Computed values

MnAu4Bi (space group P4/mmm)
functional: r²SCAN
width of the hyperbolic frequency range: 0.00 eV
mean interband ε″ (800–2500 nm): 44

Y4IrPd3 (space group P4/mmm)
functional: r²SCAN
width of the hyperbolic frequency range: 0.00 eV
mean interband ε″ (800–2500 nm): 15

Sr2Pt4Zn3Si (space group P-4m2)
functional: r²SCAN
width of the hyperbolic frequency range: 0.00 eV
mean interband ε″ (800–2500 nm): 38

Ni4CdP3 (space group Imm2)
functional: r²SCAN
width of the hyperbolic frequency range: 0.00 eV
mean interband ε″ (800–2500 nm): 39

CaYGa (space group Cmcm)
functional: r²SCAN
width of the hyperbolic frequency range: 0.00 eV
mean interband ε″ (800–2500 nm): 27

BaNi2Ge2 (space group Cmcm)
functional: r²SCAN
width of the hyperbolic frequency range: 0.00 eV
mean interband ε″ (800–2500 nm): 23

Ca6MgIn5 (space group Cmmm)
functional: r²SCAN
width of the hyperbolic frequency range: 0.00 eV
mean interband ε″ (800–2500 nm): 15

Y5Ru4Ag (space group P4/mmm)
functional: r²SCAN
width of the hyperbolic frequency range: 0.00 eV
mean interband ε″ (800–2500 nm): 27